First-principles data

Calculations on self-trapped holes (a peroxide at charge +2) in amorphous In-Ga-Zn oxide (In:Ga:Zn = 1:3:6) with HSE06 (relaxed in HSE06) (remark: a learned potential made the glass; not checked against measurements, and a related check on crystals missed) yield a standard deviation over sites at the top of the valence band of the effective correlation energy U of 0.40 eV.